Relaxed structures from a DFT study of Ti on Ge's site at the 90° Shockley partial in Ge (Fd-3m)

They can include metastable forms and reference structures, such as a clean host or a free molecule. Learned potentials proposed many of the starting structures, and made any amorphous part.

The defect in the dipole's cell (Ge575Ti), relaxed in r2SCAN:
576
Lattice="19.6666 -19.7399 -0.006 21.9507 19.7399 -0.0039 0 0 16.0607" pbc="T T T"
Ge 17.18 -13.561 0.042
Ge 24.101 -13.561 0.039
Ge 19.493 -12.738 0.034
Ge 26.368 -12.694 0.031
Ge 12.452 -10.28 0.031
Ge 19.46 -10.276 -0.006
Ge 14.792 -9.447 -0.004
Ge 10.131 -6.038 0.048
Ge 32.065 6.052 0.038
Ge 34.4 6.953 0.043
Ge 27.413 9.458 -0.001
Ge 29.753 10.293 0.029
Ge 15.826 12.708 0.014
Ge 22.709 12.745 0.032
Ge 18.097 13.568 0.03
Ge 25.021 13.566 0.044
Ge 21.933 -16.857 0.093
Ge 17.28 -16.022 0.079
Ge 7.799 -6.943 0.052
Ge 10.12 -3.515 0.07
Ge 33.152 -3.036 0.079
Ge 5.273 -2.869 0.11
Ge 36.92 2.879 0.087
Ge 9.039 3.029 0.116
Ge 32.053 3.528 0.055
Ge 4.536 3.727 0.098
Ge 17.998 16.021 0.081
Ge 24.917 16.028 0.085
Ge 20.266 16.866 0.085
Ge 39.585 -0.415 0.153
Ge 2.578 0.422 0.19
Ge 37.208 0.412 0.199
Ge 4.934 -0.409 0.262
Ge 32.594 -0.66 0.449
Ge 9.488 0.651 0.548
Ge 30.197 -0.655 1.452
Ge 11.864 0.668 1.494
Ge 16.448 -0.412 1.771
Ge 18.809 0.415 1.838
Ge 25.709 0.433 1.825
Ge 29.774 -10.229 1.943
Ge 32.086 -7.101 1.944
Ge 25.222 -6.992 1.948
Ge 20.662 -6.162 1.949
Ge 27.522 -6.191 1.927
Ge 27.576 -3.753 1.89
Ge 20.772 -3.7 1.91
Ge 13.73 -3.626 1.9
Ge 29.891 -3.054 1.863
Ge 16.134 -2.861 1.897
Ge 23.104 -2.858 1.905
Ge 23.367 -0.403 1.859
Ge 19.1 2.867 1.896
Ge 26.061 2.879 1.914
Ge 12.307 3.05 1.866
Ge 21.434 3.708 1.909
Ge 28.461 3.656 1.931
Ge 14.621 3.756 1.882
Ge 14.678 6.196 1.923
Ge 21.543 6.17 1.947
Ge 16.979 7 1.943
Ge 10.119 7.098 1.941
Ge 12.432 10.227 1.949
Ge 20.659 -13.563 2.047
Ge 15.991 -12.745 2.043
Ge 22.952 -12.733 2.04
Ge 15.969 -10.271 2.008
Ge 22.913 -10.278 1.997
Ge 18.298 -9.454 1.996
Ge 11.287 -9.419 2.04
Ge 25.204 -9.437 1.986
Ge 18.332 -6.988 1.956
Ge 11.303 -6.909 2.043
Ge 34.352 -6.243 2.025
Ge 13.663 -6.112 1.959
Ge 28.537 6.136 1.972
Ge 7.848 6.255 2.05
Ge 30.899 6.925 2.039
Ge 23.874 6.996 1.958
Ge 16.997 9.446 1.979
Ge 30.918 9.435 2.039
Ge 23.907 9.462 1.997
Ge 19.289 10.285 1.993
Ge 26.236 10.281 2.011
Ge 19.248 12.741 2.033
Ge 26.212 12.754 2.046
Ge 21.542 13.57 2.044
Ge 18.473 -16.849 2.093
Ge 20.765 -16.02 2.09
Ge 13.664 -13.585 2.058
Ge 6.586 -6.144 2.065
Ge 34.295 -3.809 2.081
Ge 6.507 -3.669 2.103
Ge 36.515 -2.886 2.091
Ge 8.826 -2.767 2.117
Ge 33.361 2.791 2.084
Ge 5.686 2.895 2.115
Ge 35.689 3.679 2.083
Ge 7.908 3.824 2.111
Ge 21.433 16.028 2.087
Ge 23.724 16.856 2.099
Ge 1.451 -0.42 2.183
Ge 36.105 -0.439 2.235
Ge 40.71 0.424 2.159
Ge 6.049 0.444 2.292
Ge 33.706 0.336 2.385
Ge 8.429 -0.324 2.483
Ge 12.931 -0.309 3.579
Ge 29.265 0.33 3.614
Ge 26.869 -0.418 3.777
Ge 15.332 0.427 3.756
Ge 28.626 -7.027 3.938
Ge 30.94 -6.321 3.933
Ge 30.943 -3.918 3.901
Ge 17.282 -3.696 3.912
Ge 24.219 -3.688 3.914
Ge 19.642 -2.872 3.915
Ge 26.538 -2.865 3.894
Ge 12.561 -2.759 3.9
Ge 19.919 -0.417 3.86
Ge 22.266 0.43 3.873
Ge 29.642 2.779 3.916
Ge 15.671 2.874 3.883
Ge 22.562 2.884 3.919
Ge 17.991 3.696 3.908
Ge 24.92 3.713 3.927
Ge 11.257 3.932 3.9
Ge 18.092 6.156 3.947
Ge 11.261 6.333 3.937
Ge 13.577 7.033 3.938
Ge 19.495 -12.736 4.048
Ge 26.37 -12.69 4.045
Ge 12.455 -10.278 4.046
Ge 19.462 -10.274 4.008
Ge 26.337 -10.256 3.998
Ge 14.794 -9.446 4.011
Ge 21.773 -9.446 3.999
Ge 28.627 -9.445 3.952
Ge 14.825 -6.961 3.971
Ge 21.804 -6.985 3.961
Ge 17.178 -6.163 3.958
Ge 24.114 -6.147 3.952
Ge 25.026 6.178 3.967
Ge 20.404 6.992 3.961
Ge 27.378 6.981 3.985
Ge 13.578 9.451 3.958
Ge 20.433 9.453 3.996
Ge 27.411 9.463 4.018
Ge 15.867 10.267 3.992
Ge 22.745 10.28 4.01
Ge 29.751 10.294 4.046
Ge 15.833 12.702 4.034
Ge 22.71 12.743 4.046
Ge 18.1 13.569 4.046
Ge 21.934 -16.855 4.105
Ge 17.283 -16.019 4.092
Ge 17.182 -13.557 4.056
Ge 24.103 -13.558 4.053
Ge 7.798 -6.942 4.068
Ge 10.13 -6.037 4.063
Ge 10.119 -3.515 4.086
Ge 33.165 -3.018 4.102
Ge 5.274 -2.869 4.122
Ge 36.926 2.88 4.1
Ge 9.038 3.029 4.131
Ge 32.083 3.531 4.071
Ge 4.537 3.729 4.111
Ge 32.075 6.054 4.055
Ge 34.407 6.958 4.058
Ge 25.022 13.564 4.059
Ge 18.001 16.023 4.095
Ge 24.919 16.026 4.099
Ge 20.27 16.867 4.102
Ge 39.601 -0.413 4.175
Ge 2.58 0.423 4.192
Ge 37.235 0.416 4.22
Ge 4.935 -0.409 4.27
Ge 32.701 -0.64 4.5
Ge 9.484 0.651 4.564
Ge 30.351 -0.658 5.533
Ge 11.86 0.668 5.51
Ge 16.452 -0.412 5.792
Ge 25.773 0.424 5.822
Ge 27.529 -6.183 5.942
Ge 20.78 -3.697 5.925
Ge 27.59 -3.744 5.91
Ge 13.732 -3.626 5.917
Ge 29.903 -3.038 5.892
Ge 16.136 -2.861 5.915
Ge 23.114 -2.856 5.92
Ge 23.409 -0.404 5.863
Ge 18.815 0.414 5.866
Ge 19.102 2.867 5.916
Ge 26.077 2.874 5.925
Ge 12.306 3.049 5.882
Ge 28.479 3.641 5.938
Ge 21.436 3.707 5.934
Ge 14.619 3.756 5.899
Ge 14.676 6.196 5.942
Ge 15.973 -10.267 6.023
Ge 22.918 -10.274 6.012
Ge 29.773 -10.224 5.957
Ge 18.302 -9.45 6.011
Ge 25.208 -9.432 6.001
Ge 32.083 -7.084 5.953
Ge 18.336 -6.985 5.971
Ge 25.229 -6.987 5.964
Ge 20.667 -6.159 5.964
Ge 34.357 -6.245 6.042
Ge 13.664 -6.111 5.975
Ge 28.546 6.125 5.983
Ge 21.544 6.169 5.967
Ge 16.978 6.998 5.958
Ge 23.875 6.994 5.983
Ge 10.119 7.102 5.956
Ge 16.999 9.443 5.994
Ge 23.907 9.46 6.016
Ge 12.429 10.24 5.961
Ge 19.29 10.284 6.007
Ge 26.237 10.276 6.034
Ge 19.253 12.739 6.046
Ge 18.481 -16.844 6.106
Ge 20.771 -16.015 6.104
Ge 13.672 -13.579 6.073
Ge 20.664 -13.559 6.061
Ge 15.997 -12.74 6.058
Ge 22.956 -12.729 6.054
Ge 11.289 -9.417 6.055
Ge 11.304 -6.907 6.058
Ge 6.585 -6.144 6.081
Ge 34.299 -3.814 6.095
Ge 6.504 -3.668 6.119
Ge 36.521 -2.884 6.105
Ge 8.823 -2.766 6.132
Ge 33.384 2.783 6.109
Ge 5.684 2.896 6.13
Ge 35.702 3.686 6.097
Ge 7.907 3.825 6.126
Ge 7.848 6.257 6.065
Ge 30.905 6.925 6.053
Ge 30.92 9.435 6.054
Ge 26.211 12.751 6.065
Ge 21.545 13.569 6.058
Ge 21.44 16.026 6.099
Ge 23.73 16.857 6.112
Ge 1.473 -0.418 6.191
Ge 40.747 0.432 6.164
Ge 36.156 -0.431 6.266
Ge 6.041 0.444 6.306
Ge 33.775 0.335 6.43
Ge 8.423 -0.324 6.498
Ge 12.926 -0.31 7.593
Ge 29.31 0.318 7.647
Ge 26.907 -0.414 7.802
Ge 15.324 0.426 7.769
Ge 30.956 -3.911 7.929
Ge 17.29 -3.694 7.929
Ge 24.23 -3.683 7.931
Ge 19.654 -2.87 7.932
Ge 26.549 -2.858 7.913
Ge 12.558 -2.76 7.915
Ge 19.953 -0.418 7.877
Ge 22.321 0.422 7.896
Ge 29.658 2.77 7.931
Ge 15.669 2.872 7.897
Ge 22.578 2.879 7.936
Ge 17.988 3.699 7.923
Ge 11.256 3.934 7.914
Ge 19.467 -10.269 8.024
Ge 26.339 -10.253 8.013
Ge 14.797 -9.442 8.026
Ge 21.777 -9.441 8.014
Ge 28.628 -9.44 7.967
Ge 14.828 -6.958 7.987
Ge 21.81 -6.981 7.976
Ge 28.63 -7.021 7.955
Ge 30.943 -6.313 7.951
Ge 17.183 -6.16 7.974
Ge 24.12 -6.142 7.967
Ge 24.941 3.694 7.95
Ge 18.09 6.158 7.963
Ge 25.035 6.163 7.985
Ge 11.26 6.336 7.952
Ge 13.573 7.044 7.953
Ge 20.402 6.995 7.976
Ge 27.392 6.954 8.007
Ge 27.417 9.446 8.037
Ge 13.573 9.466 7.975
Ge 20.433 9.456 8.012
Ge 15.868 10.264 8.006
Ge 22.744 10.284 8.026
Ge 15.837 12.696 8.047
Ge 21.933 -16.854 8.122
Ge 17.297 -16.01 8.107
Ge 24.103 -13.557 8.069
Ge 17.191 -13.549 8.071
Ge 19.502 -12.73 8.063
Ge 26.37 -12.687 8.061
Ge 12.458 -10.274 8.061
Ge 7.797 -6.944 8.083
Ge 10.13 -6.039 8.078
Ge 10.118 -3.516 8.101
Ge 33.181 -3.014 8.114
Ge 5.272 -2.867 8.14
Ge 36.944 2.89 8.113
Ge 9.037 3.031 8.146
Ge 32.095 3.538 8.08
Ge 4.536 3.729 8.127
Ge 32.081 6.058 8.07
Ge 34.413 6.963 8.072
Ge 29.752 10.291 8.061
Ge 22.709 12.746 8.063
Ge 18.105 13.564 8.058
Ge 25.021 13.569 8.076
Ge 18.011 16.015 8.101
Ge 24.917 16.03 8.116
Ge 20.278 16.864 8.112
Ge 39.657 -0.411 8.178
Ge 2.573 0.423 8.217
Ge 37.325 0.433 8.212
Ge 4.931 -0.407 8.291
Ge 32.711 -0.636 8.506
Ge 9.481 0.652 8.578
Ge 11.858 0.668 9.524
Ge 30.375 -0.609 9.62
Ge 16.448 -0.412 9.798
Ge 20.792 -3.694 9.944
Ge 27.601 -3.731 9.932
Ge 13.73 -3.626 9.93
Ge 29.911 -3 9.908
Ge 16.134 -2.861 9.927
Ge 23.13 -2.853 9.942
Ge 23.466 -0.407 9.9
Ge 18.81 0.416 9.864
Ge 25.863 0.394 9.888
Ge 19.102 2.868 9.926
Ge 12.305 3.049 9.896
Ge 21.436 3.709 9.941
Ge 14.618 3.756 9.911
Ge 15.978 -10.26 10.038
Ge 22.919 -10.272 10.027
Ge 29.773 -10.22 9.973
Ge 18.307 -9.445 10.026
Ge 25.21 -9.428 10.017
Ge 32.074 -7.064 9.98
Ge 18.342 -6.981 9.987
Ge 25.233 -6.982 9.98
Ge 20.673 -6.156 9.98
Ge 27.532 -6.171 9.958
Ge 13.663 -6.111 9.989
Ge 26.099 2.852 9.951
Ge 28.507 3.591 9.976
Ge 28.559 6.091 10.013
Ge 14.676 6.195 9.952
Ge 21.544 6.171 9.978
Ge 16.977 6.999 9.975
Ge 23.875 6.995 9.991
Ge 10.119 7.105 9.971
Ge 16.997 9.445 10.012
Ge 23.907 9.461 10.028
Ge 12.425 10.256 9.982
Ge 19.289 10.284 10.024
Ge 26.237 10.279 10.042
Ge 18.478 -16.845 10.126
Ge 20.77 -16.016 10.123
Ge 13.684 -13.565 10.087
Ge 20.663 -13.559 10.078
Ge 16.006 -12.731 10.073
Ge 22.956 -12.728 10.071
Ge 11.289 -9.418 10.07
Ge 11.303 -6.908 10.073
Ge 34.36 -6.252 10.054
Ge 6.585 -6.143 10.096
Ge 34.308 -3.826 10.101
Ge 6.504 -3.668 10.134
Ge 36.531 -2.897 10.106
Ge 8.823 -2.766 10.148
Ge 33.408 2.81 10.113
Ge 5.685 2.898 10.146
Ge 35.719 3.704 10.108
Ge 7.907 3.827 10.142
Ge 7.848 6.259 10.081
Ge 30.908 6.923 10.068
Ge 30.92 9.433 10.069
Ge 19.251 12.739 10.063
Ge 26.211 12.753 10.077
Ge 21.543 13.572 10.076
Ge 21.436 16.029 10.118
Ge 23.727 16.859 10.132
Ge 1.464 -0.417 10.223
Ge 36.257 -0.434 10.228
Ge 40.731 0.429 10.203
Ge 6.043 0.445 10.324
Ge 33.938 0.382 10.318
Ge 8.424 -0.324 10.514
Ge 12.928 -0.309 11.607
Ge 15.328 0.427 11.781
Ge 17.286 -3.695 11.94
Ge 19.646 -2.87 11.941
Ge 12.559 -2.759 11.929
Ge 26.566 -2.843 11.942
Ge 19.93 -0.416 11.876
Ge 27.063 -0.42 11.877
Ge 29.607 0.19 11.949
Ge 22.284 0.427 11.879
Ge 15.67 2.873 11.91
Ge 22.572 2.882 11.943
Ge 17.989 3.698 11.936
Ge 11.256 3.933 11.929
Ge 19.465 -10.271 12.039
Ge 26.34 -10.25 12.029
Ge 14.798 -9.441 12.041
Ge 21.777 -9.443 12.03
Ge 28.629 -9.436 11.983
Ge 14.827 -6.958 12.001
Ge 21.812 -6.982 11.993
Ge 28.629 -7.015 11.969
Ge 30.929 -6.269 11.976
Ge 17.181 -6.16 11.987
Ge 24.124 -6.141 11.985
Ge 30.929 -3.851 11.971
Ge 24.243 -3.683 11.954
Ge 29.701 2.718 11.985
Ge 24.935 3.702 11.951
Ge 18.091 6.157 11.977
Ge 25.032 6.169 11.992
Ge 11.26 6.334 11.965
Ge 13.575 7.036 11.963
Ge 20.403 6.995 11.989
Ge 27.386 6.968 12.007
Ge 13.575 9.455 11.982
Ge 20.433 9.455 12.027
Ge 27.415 9.455 12.044
Ge 15.865 10.267 12.024
Ge 22.744 10.283 12.039
Ge 21.934 -16.854 12.139
Ge 17.288 -16.017 12.127
Ge 17.185 -13.555 12.088
Ge 24.105 -13.556 12.085
Ge 19.498 -12.734 12.08
Ge 26.371 -12.685 12.077
Ge 12.46 -10.272 12.076
Ge 7.798 -6.943 12.098
Ge 10.13 -6.038 12.093
Ge 10.119 -3.515 12.116
Ge 33.18 -2.993 12.098
Ge 36.929 2.884 12.133
Ge 32.096 3.547 12.09
Ge 4.538 3.731 12.144
Ge 32.09 6.063 12.081
Ge 34.416 6.967 12.086
Ge 29.752 10.293 12.075
Ge 15.831 12.701 12.068
Ge 22.709 12.745 12.078
Ge 18.1 13.565 12.076
Ge 25.021 13.567 12.09
Ge 18.004 16.018 12.117
Ge 24.917 16.029 12.132
Ge 20.271 16.866 12.135
Ge 5.273 -2.868 12.155
Ge 32.72 -0.561 12.206
Ge 39.619 -0.414 12.224
Ge 2.579 0.425 12.237
Ge 9.037 3.029 12.161
Ge 4.935 -0.408 12.308
Ge 37.26 0.422 12.263
Ge 9.483 0.651 12.593
Ge 11.861 0.668 13.539
Ge 16.45 -0.412 13.814
Ge 25.758 0.409 13.816
Ge 13.731 -3.626 13.945
Ge 16.135 -2.861 13.941
Ge 23.108 -2.854 13.945
Ge 23.395 -0.401 13.879
Ge 18.811 0.415 13.879
Ge 19.101 2.868 13.94
Ge 26.085 2.861 13.95
Ge 12.306 3.049 13.911
Ge 14.619 3.756 13.926
Ge 22.919 -10.272 14.043
Ge 29.773 -10.225 13.985
Ge 18.299 -9.454 14.042
Ge 25.21 -9.428 14.033
Ge 32.074 -7.089 13.973
Ge 18.334 -6.988 14
Ge 25.233 -6.981 13.998
Ge 20.664 -6.161 13.993
Ge 27.537 -6.179 13.981
Ge 13.663 -6.111 14.004
Ge 20.777 -3.699 13.953
Ge 27.609 -3.739 13.955
Ge 29.89 -2.915 13.985
Ti 30.977 -0.612 14.049
Ge 28.49 3.637 13.958
Ge 21.435 3.708 13.953
Ge 28.546 6.122 14.011
Ge 14.677 6.195 13.967
Ge 21.544 6.17 13.992
Ge 16.978 6.998 13.989
Ge 23.875 6.996 14.003
Ge 10.119 7.101 13.985
Ge 16.997 9.444 14.027
Ge 23.907 9.462 14.042
Ge 12.429 10.237 13.985
Ge 19.289 10.285 14.039
Ge 18.477 -16.846 14.142
Ge 20.769 -16.016 14.138
Ge 13.663 -13.584 14.104
Ge 20.662 -13.559 14.094
Ge 15.992 -12.747 14.09
Ge 22.956 -12.729 14.086
Ge 15.969 -10.272 14.054
Ge 11.288 -9.417 14.085
Ge 11.304 -6.908 14.089
Ge 34.342 -6.236 14.066
Ge 6.586 -6.144 14.111
Ge 34.285 -3.8 14.107
Ge 6.505 -3.669 14.149
Ge 36.515 -2.904 14.13
Ge 33.357 2.792 14.136
Ge 35.693 3.677 14.131
Ge 7.848 6.256 14.095
Ge 30.904 6.925 14.077
Ge 30.92 9.434 14.082
Ge 26.237 10.279 14.055
Ge 19.25 12.741 14.079
Ge 26.211 12.753 14.092
Ge 21.543 13.57 14.091
Ge 21.435 16.026 14.134
Ge 23.726 16.857 14.147
Ge 8.825 -2.766 14.163
Ge 1.465 -0.419 14.237
Ge 40.733 0.43 14.221
Ge 5.686 2.896 14.162
Ge 7.908 3.825 14.157
Ge 36.098 -0.463 14.264
Ge 6.045 0.444 14.34
Ge 33.684 0.321 14.383
Ge 8.427 -0.324 14.53
Ge 12.93 -0.309 15.622
Ge 29.102 0.331 15.568
Ge 15.329 0.427 15.797
Ge 30.937 -3.965 15.948
Ge 26.522 -2.862 15.943
Ge 12.56 -2.759 15.944
Ge 19.928 -0.417 15.895
Ge 26.772 -0.407 15.855
Ge 22.28 0.428 15.899
Ge 15.67 2.873 15.926
Ge 11.258 3.933 15.944
Ge 26.334 -10.261 16.044
Ge 28.624 -9.456 15.999
Ge 21.771 -9.448 16.045
Ge 14.824 -6.962 16.016
Ge 21.8 -6.988 16.006
Ge 28.623 -7.04 15.988
Ge 30.94 -6.359 15.986
Ge 17.178 -6.163 16.003
Ge 24.109 -6.148 15.998
Ge 17.283 -3.696 15.956
Ge 24.209 -3.691 15.959
Ge 19.644 -2.872 15.957
Ge 29.603 2.761 15.983
Ge 22.568 2.882 15.958
Ge 17.989 3.697 15.951
Ge 24.929 3.705 15.959
Ge 18.091 6.157 15.992
Ge 25.031 6.172 16.007
Ge 11.261 6.335 15.981
Ge 13.576 7.038 15.979
Ge 20.402 6.994 16.004
Ge 27.383 6.974 16.022
Ge 13.575 9.457 15.997
Ge 20.433 9.455 16.042
Ge 15.864 10.271 16.036
Ge 22.744 10.283 16.054
